Calculated properties

HSE06 on r²SCAN geometries run on low-density amorphous InGaZnO4 (5.53 g/cm³), O atom (neighbours Zn at 1.98 Å (which has 4 O), Zn at 1.99 Å (4 O), In at 2.08 Å (5 O), In at 2.38 Å (4 O); 3.69 Å from the defect) at an O vacancy holding one H (charge -1; as H on metal; the missing O was bonded to 3 In and 1 Zn; nearest metals In at 1.7 Å, Zn at 2.0 Å, In at 2.5 Å, In at 2.7 Å and In at 2.8 Å) (remark: such values missed their lab check; a learned potential made the glass; it may ionize in a larger cell; metals trap two of the electrons, and in HSE06 such forms are almost never as stable as charge +1) finished: NQCC C_Q for ¹⁷O = 3.00 MHz, electric-field-gradient (EFG) asymmetry η = 0.24
HSE06 on r²SCAN geometries run on amorphous oxide with a metal composition of In:Ga:Zn = 3:1:2, O atom (bonded to 2 In and 1 Zn; to 3 In and 1 Zn without the defect; 3.02 Å from the defect) at interstitial H (charge -1; as a hydroxyl; nearest metals In at 2.6 Å, In at 2.6 Å, Ga at 2.7 Å, Zn at 2.8 Å and In at 3.1 Å) (remark: such values missed their lab check; a learned potential made the glass; it may ionize in a larger cell; metals trap two of the electrons, and in HSE06 such forms are almost never as stable as charge +1) finished: NQCC C_Q for ¹⁷O = 3.36 MHz
DFT-r2SCAN run on amorphous In-Ga-Zn oxide (In:Ga:Zn = 3:2:1), O atom (bonded to 3 In; 3.18 Å from the defect) at an O vacancy holding two H (charge +2; as one H on metal and a hydroxyl; the missing O was bonded to 2 In, 1 Ga and 1 Zn; nearest metals Ga at 1.9 Å, Zn at 2.4 Å, In at 2.7 Å, In at 3.0 Å and In at 3.7 Å) (remark: such values missed their lab check; a learned potential made the glass) finished: NQCC C_Q for ¹⁷O = 5.80 MHz, electric-field-gradient (EFG) asymmetry η = 0.17
DFT-r2SCAN run on amorphous In-Zn-O with In:Zn = 1:1, O atom (bonded to 3 In; to 3 In and 1 Zn without the defect; 2.93 Å from the defect) at interstitial H (charge +1; as a hydroxyl; nearest metals Zn at 2.4 Å, In at 2.5 Å, Zn at 2.6 Å, In at 2.6 Å and In at 2.7 Å) (remark: such values missed their lab check; a learned potential made the glass) finished: NQCC C_Q for ¹⁷O = 4.12 MHz, electric-field-gradient (EFG) asymmetry η = 0.57
HSE06 on r²SCAN geometries run on amorphous Ga2O3, O atom (neighbours Ga at 1.95 Å (which has 3 O), Ga at 1.97 Å (5 O), Ga at 2.00 Å (4 O), Ga at 2.10 Å (5 O); 2.22 Å from the defect) at an O vacancy (charge 0; the missing O was bonded to 3 Ga; nearest metals Ga at 1.6 Å, Ga at 1.6 Å, Ga at 1.9 Å, Ga at 3.4 Å and Ga at 3.5 Å) (remark: such values missed their lab check; a learned potential made the glass) finished: NQCC C_Q for ¹⁷O = -3.40 MHz, electric-field-gradient (EFG) asymmetry η = 0.40
HSE06 on r²SCAN geometries run on amorphous oxide with a metal composition of In:Ga:Zn = 1:2:1, O atom (bonded to 1 In, 1 Ga and 1 Zn; 2.55 Å from the defect) at an O vacancy holding one H (charge -1; as H on metal; the missing O was bonded to 3 Ga; nearest metals In at 1.6 Å, Zn at 1.7 Å, In at 2.6 Å, Ga at 2.7 Å and Zn at 3.9 Å) (remark: such values missed their lab check; a learned potential made the glass; metals trap two of the electrons, and in HSE06 such forms are almost never as stable as charge +1; the sign means little, as η is near 1) finished: NQCC C_Q for ¹⁷O = 5.37 MHz
DFT-r2SCAN run on amorphous oxide with a metal composition of In:Ga:Zn = 1:3:2, O atom (bonded to 1 Ga and 3 Zn; 3.97 Å from the defect) at an O vacancy (charge 0; the missing O was bonded to 2 Ga and 1 Zn; nearest metals Ga at 1.5 Å, Ga at 1.8 Å, Zn at 2.7 Å, Ga at 3.4 Å and Zn at 3.5 Å) (remark: such values missed their lab check; a learned potential made the glass; the sign means little, as η is near 1) finished: NQCC C_Q for ¹⁷O = -2.43 MHz, electric-field-gradient (EFG) asymmetry η = 0.93
LAK on r²SCAN geometries run on amorphous oxide with a metal composition of In:Ga:Zn = 2:1:1, O atom (bonded to 1 Ga and 2 Zn; 3.98 Å from the defect) at interstitial H (charge -1; as a hydroxyl; nearest metals In at 2.5 Å, In at 2.7 Å, Zn at 2.7 Å, In at 2.8 Å and Ga at 3.0 Å) (remark: such values missed their lab check; a learned potential made the glass; metals trap two of the electrons, and in HSE06 such forms are almost never as stable as charge +1; includes a lasting rearrangement of the glass) finished: NQCC C_Q for ¹⁷O = 5.29 MHz